Relaxed structures from a DFT study of the reaction O-H* + O-Ni(acac)* → (O)2Ni* + Hacac (later ligand exchange; following O-H* + Ni(acac)2 → O-Ni(acac)* + Hacac; the grafted Ni is bonded to one O, one OH and one Si of the surface) on amorphous SiO2 with 4.1 OH per nm²

They can include metastable forms and reference structures, such as a clean host or a free molecule. Learned potentials proposed many of the starting structures, and made any amorphous part.

A slab (H10NiO60Si29), relaxed in r2SCAN+rVV10 with the first 34 atoms held:
100
Lattice="12.0481 0 0 -0.1842 12.0409 0 0 0 27.5" pbc="T T F"
H 6.495 8.504 6
H 1.397 2.37 6.221
H 5.891 4.253 6.189
H 11.44 11.547 6.236
O 0.269 11.59 6.618
O 0.771 2.226 6.933
O 8.161 3.645 7.092
H 10.634 4.226 7.212
Si 6.606 3.958 7.436
Si 6.571 8.685 7.449
Si 0.771 0.764 7.654
O 7.192 10.182 7.744
H 2.94 4.14 7.884
Si 9.444 3.98 8.027
O 5.941 2.668 8.148
O 7.549 7.546 8.092
O 5.076 8.57 8.086
O 2.237 0.405 8.21
O 6.488 5.182 8.481
O 9.145 0.083 8.704
O 11.695 0.874 8.784
O 9.067 5.368 8.81
O 3.884 10.753 8.875
O 9.703 2.679 8.951
Si 7.654 6.183 8.968
Si 7.948 10.878 9
Si 3.326 0.06 9.346
Si 10.2 1.178 9.301
Si 4.285 9.267 9.312
O 8.806 9.659 9.647
O 2.968 8.441 9.835
O 6.863 11.426 10.101
O 5.329 9.28 10.562
O 2.308 11.819 10.685
Si 3.009 4.291 9.332
O 3.006 5.888 9.462
O 4.472 1.163 9.658
Si 5.366 2.514 9.671
O 4.381 3.745 9.989
O 1.799 3.589 10.154
O 7.293 6.457 10.518
Si 2.849 7.019 10.572
O 6.528 2.617 10.813
O 10.343 1.099 10.903
Si 9.204 9.482 11.213
O 1.411 6.791 11.289
O 10.688 10.002 11.497
O 11.725 3.275 11.566
O 4.139 7.026 11.573
Si 1.295 3.31 11.673
O 8.999 7.968 11.718
Si 7.1 11.482 11.707
O 9.03 3.172 11.799
Si 10.446 2.358 11.93
Si 7.647 7.108 11.94
Si 4.953 8.404 11.911
Si 7.596 2.425 12.027
Si 2.012 0.282 12.143
O 7.952 0.852 12.059
O 8.178 10.356 12.1
O 1.953 1.916 12.216
O 0.336 11.788 12.378
O 6.39 7.973 12.527
O 1.709 4.572 12.639
O 5.858 11.283 12.719
Si 1.189 6.118 12.756
O 3.952 9.248 12.847
Si 11.422 10.584 12.817
O 7.94 5.991 13.064
O 2.772 11.625 13.266
O 10.719 1.814 13.413
O 11.731 6.133 13.365
O 0.224 9.321 13.363
O 7.086 2.748 13.529
O 1.968 7.179 13.727
O 10.345 11.226 13.869
Si 3.369 10.278 13.958
Si 1.165 8.463 14.37
Si 5.968 11.239 14.376
Si 10.293 0.689 14.493
H 8.014 10.32 14.454
Si 8.491 6.006 14.573
O 9.719 7.031 14.746
O 6.222 0.699 14.924
O 8.758 1.015 14.867
Si 7.352 1.849 14.896
Si 11.271 6.546 14.896
O 2.28 9.503 14.884
O 7.147 10.25 14.867
O 4.581 10.647 14.937
O 8.818 4.562 15.2
H 6.47 6.871 15.365
O 0.146 7.776 15.432
O 7.239 6.365 15.651
O 11.255 0.73 15.79
H 10.618 4.736 15.923
O 11.403 5.307 15.917
Ni 7.22 4.453 16.025
O 7.164 2.736 16.222
H 11.193 1.475 16.39

A slab (H10NiO60Si29, net moment 2 μB), relaxed in r2SCAN+rVV10 with the first 34 atoms held:
100
Lattice="12.0481 0 0 -0.1842 12.0409 0 0 0 27.5" pbc="T T F"
H 6.495 8.504 6
H 1.397 2.37 6.221
H 5.891 4.253 6.189
H 11.44 11.547 6.236
O 0.269 11.59 6.618
O 0.771 2.226 6.933
O 8.161 3.645 7.092
H 10.634 4.226 7.212
Si 6.606 3.958 7.436
Si 6.571 8.685 7.449
Si 0.771 0.764 7.654
O 7.192 10.182 7.744
H 2.94 4.14 7.884
Si 9.444 3.98 8.027
O 5.941 2.668 8.148
O 7.549 7.546 8.092
O 5.076 8.57 8.086
O 2.237 0.405 8.21
O 6.488 5.182 8.481
O 9.145 0.083 8.704
O 11.695 0.874 8.784
O 9.067 5.368 8.81
O 3.884 10.753 8.875
O 9.703 2.679 8.951
Si 7.654 6.183 8.968
Si 7.948 10.878 9
Si 3.326 0.06 9.346
Si 10.2 1.178 9.301
Si 4.285 9.267 9.312
O 8.806 9.659 9.647
O 2.968 8.441 9.835
O 6.863 11.426 10.101
O 5.329 9.28 10.562
O 2.308 11.819 10.685
Si 3.004 4.292 9.332
O 3 5.889 9.46
O 4.472 1.163 9.658
Si 5.363 2.515 9.672
O 4.376 3.745 9.988
O 1.792 3.595 10.157
O 7.294 6.462 10.516
Si 2.851 7.019 10.572
O 6.518 2.617 10.823
O 10.33 1.097 10.905
Si 9.21 9.483 11.211
O 1.417 6.796 11.295
O 10.692 10.01 11.493
O 11.718 3.268 11.57
O 4.146 7.02 11.566
Si 1.289 3.313 11.676
O 9.003 7.97 11.719
Si 7.097 11.474 11.705
O 9.017 3.166 11.8
Si 10.434 2.356 11.932
Si 7.653 7.104 11.94
Si 4.956 8.4 11.909
Si 7.581 2.426 12.041
Si 2.015 0.287 12.144
O 7.922 0.849 12.086
O 8.19 10.362 12.099
O 1.956 1.921 12.216
O 0.335 11.801 12.383
O 6.394 7.968 12.527
O 1.694 4.576 12.645
O 5.852 11.23 12.701
Si 1.186 6.127 12.761
O 3.94 9.236 12.837
Si 11.422 10.594 12.815
O 7.957 5.972 13.046
O 0.232 9.333 13.349
O 2.78 11.627 13.262
O 10.7 1.812 13.416
O 11.725 6.161 13.361
O 7.083 2.758 13.548
O 1.965 7.184 13.738
Si 3.369 10.273 13.949
O 10.34 11.229 13.87
Si 1.164 8.477 14.367
H 8.011 10.265 14.407
Si 5.972 11.198 14.355
Si 10.283 0.689 14.5
Si 8.557 5.944 14.537
O 9.716 7.052 14.74
O 6.215 0.665 14.873
O 8.754 1.025 14.902
Si 7.328 1.825 14.897
Si 11.273 6.579 14.897
O 2.277 9.516 14.883
O 7.16 10.225 14.857
O 4.588 10.614 14.93
O 8.989 4.53 15.127
H 6.538 6.817 15.449
O 0.137 7.817 15.433
O 7.281 6.231 15.631
O 11.258 0.731 15.788
H 10.696 4.728 15.824
O 11.442 5.348 15.923
O 7.051 2.676 16.231
Ni 7.454 4.38 16.252
H 11.242 1.505 16.353

A slab (H10NiO60Si29), relaxed in r2SCAN+rVV10 with the first 34 atoms held:
100
Lattice="12.0481 0 0 -0.1842 12.0409 0 0 0 27.5" pbc="T T F"
H 6.495 8.504 6
H 1.397 2.37 6.221
H 5.891 4.253 6.189
H 11.44 11.547 6.235
O 0.269 11.591 6.618
O 0.771 2.226 6.933
O 8.161 3.645 7.092
H 10.633 4.226 7.212
Si 6.606 3.958 7.436
Si 6.571 8.685 7.449
Si 0.771 0.764 7.654
O 7.192 10.182 7.743
H 2.94 4.14 7.884
Si 9.444 3.98 8.027
O 5.941 2.668 8.148
O 7.549 7.546 8.092
O 5.076 8.57 8.086
O 2.237 0.405 8.21
O 6.488 5.182 8.481
O 9.145 0.083 8.704
O 11.695 0.874 8.784
O 9.067 5.368 8.81
O 3.884 10.753 8.875
O 9.703 2.679 8.951
Si 7.654 6.183 8.968
Si 7.948 10.878 9
Si 3.326 0.06 9.347
Si 10.2 1.178 9.301
Si 4.285 9.267 9.312
O 8.806 9.659 9.647
O 2.968 8.441 9.835
O 6.863 11.426 10.101
O 5.329 9.28 10.562
O 2.308 11.819 10.685
Si 3.021 4.289 9.324
O 3.02 5.886 9.449
O 4.47 1.164 9.66
Si 5.365 2.514 9.664
O 4.388 3.748 9.989
O 1.812 3.57 10.132
O 7.337 6.42 10.538
Si 2.849 7.015 10.558
O 6.541 2.628 10.784
O 10.345 1.096 10.904
O 1.396 6.776 11.241
Si 9.19 9.497 11.218
O 11.745 3.269 11.535
O 10.666 10.037 11.506
O 4.126 7.024 11.573
Si 1.314 3.295 11.65
O 9.019 7.979 11.719
Si 7.09 11.495 11.719
O 9.049 3.187 11.754
Si 10.458 2.371 11.906
Si 4.964 8.391 11.908
Si 7.611 2.45 11.989
Si 7.684 7.092 11.957
Si 1.999 0.275 12.138
O 7.942 0.873 12.055
O 8.148 10.352 12.099
O 1.966 1.909 12.215
O 0.314 11.809 12.361
O 6.403 7.952 12.494
O 1.73 4.563 12.606
Si 1.166 6.094 12.698
O 5.846 11.328 12.745
Si 11.389 10.623 12.827
O 3.991 9.229 12.884
O 8.054 6.055 13.144
O 11.696 6.059 13.287
O 2.727 11.582 13.261
O 10.72 1.871 13.41
O 0.17 9.356 13.401
O 7.114 2.842 13.478
O 1.905 7.17 13.683
O 10.339 11.288 13.88
Si 3.346 10.253 13.965
Si 1.095 8.431 14.356
Si 5.925 11.359 14.406
Si 10.257 0.75 14.48
Si 8.273 6.406 14.71
O 8.722 1.075 14.832
Si 7.35 1.951 14.845
H 7.353 9.619 14.836
O 6.171 0.843 14.915
Si 11.411 6.267 14.898
O 2.256 9.441 14.875
O 4.531 10.722 14.943
O 7.183 10.561 15
O 9.817 6.254 15.11
O 7.667 7.872 15.161
O 0.053 7.683 15.369
H 11.821 4.203 15.7
O 7.238 5.593 15.697
O 11.212 1 15.77
O 0.068 5.114 15.781
H 7.184 3.87 16.011
O 7.324 2.914 16.125
Ni 6.445 7.097 16.154
H 11.031 0.507 16.572

A slab (H10NiO60Si29, net moment 2 μB), relaxed in r2SCAN+rVV10 with the first 34 atoms held:
100
Lattice="12.0481 0 0 -0.1842 12.0409 0 0 0 27.5" pbc="T T F"
H 6.495 8.504 6
H 1.397 2.37 6.221
H 5.891 4.253 6.189
H 11.44 11.547 6.235
O 0.269 11.591 6.618
O 0.771 2.226 6.933
O 8.161 3.645 7.092
H 10.633 4.226 7.212
Si 6.606 3.958 7.436
Si 6.571 8.685 7.449
Si 0.771 0.764 7.654
O 7.192 10.182 7.743
H 2.94 4.14 7.884
Si 9.444 3.98 8.027
O 5.941 2.668 8.148
O 7.549 7.546 8.092
O 5.076 8.57 8.086
O 2.237 0.405 8.21
O 6.488 5.182 8.481
O 9.145 0.083 8.704
O 11.695 0.874 8.784
O 9.067 5.368 8.81
O 3.884 10.753 8.875
O 9.703 2.679 8.951
Si 7.654 6.183 8.968
Si 7.948 10.878 9
Si 3.326 0.06 9.347
Si 10.2 1.178 9.301
Si 4.285 9.267 9.312
O 8.806 9.659 9.647
O 2.968 8.441 9.835
O 6.863 11.426 10.101
O 5.329 9.28 10.562
O 2.308 11.819 10.685
Si 3.027 4.286 9.324
O 3.028 5.883 9.446
O 4.471 1.162 9.661
Si 5.365 2.511 9.66
O 4.397 3.748 9.991
O 1.829 3.547 10.128
O 7.32 6.38 10.541
Si 2.85 7.012 10.555
O 6.548 2.606 10.774
O 10.363 1.104 10.903
O 1.398 6.76 11.232
Si 9.177 9.48 11.223
O 11.764 3.274 11.537
O 4.127 7.024 11.569
O 9.031 7.941 11.6
O 10.635 10.049 11.552
O 9.058 3.2 11.726
Si 1.335 3.287 11.653
Si 7.103 11.512 11.703
Si 10.469 2.39 11.893
Si 4.997 8.365 11.906
O 7.988 0.873 12.037
Si 7.633 2.45 11.961
Si 7.731 7.043 11.957
Si 1.993 0.255 12.143
O 8.113 10.333 12.113
O 1.963 1.889 12.224
O 0.312 11.786 12.398
O 6.434 7.917 12.488
O 1.77 4.555 12.592
Si 1.183 6.08 12.696
O 5.849 11.421 12.74
O 4.074 9.224 12.922
Si 11.375 10.606 12.872
O 8.166 6.046 13.143
O 2.738 11.547 13.248
O 11.727 6.019 13.3
O 10.696 1.898 13.408
O 7.122 2.817 13.452
O 0.151 9.35 13.461
O 1.92 7.18 13.655
O 10.328 11.31 13.921
Si 3.346 10.223 13.969
O 8.728 8.324 14.441
Si 1.092 8.397 14.378
Si 5.855 11.443 14.379
Si 10.274 0.787 14.491
H 7.931 10.487 14.467
Si 8.527 6.705 14.625
O 8.709 1.025 14.841
Si 7.384 1.983 14.833
Si 11.469 6.169 14.931
O 2.266 9.416 14.879
O 7.071 10.44 14.925
O 6.186 0.883 14.965
O 4.521 10.759 14.954
O 9.891 6.014 15.181
Ni 7.094 8.507 15.333
O 0.082 7.613 15.387
O 7.253 6.657 15.617
O 0.238 5.039 15.75
O 11.219 1.077 15.774
H 11.936 4.145 15.778
H 7.146 3.908 15.974
O 7.432 2.994 16.076
H 11.05 0.62 16.599

A molecule (C5H8O2), relaxed in r2SCAN+rVV10:
15
C5H8O2
H 1.341 0.033 -0.874
C -0.414 2.346 0.429
C -0.031 0.951 0.085
O 1.097 0.94 -0.654
C -0.743 -0.132 0.48
C -0.508 -1.548 0.23
C 0.689 -2.001 -0.589
O -1.275 -2.388 0.676
H -0.567 2.923 -0.485
H -1.319 2.371 1.028
H 0.398 2.828 0.977
H -1.627 0.061 1.073
H 1.631 -1.7 -0.117
H 0.676 -3.086 -0.654
H 0.652 -1.598 -1.606
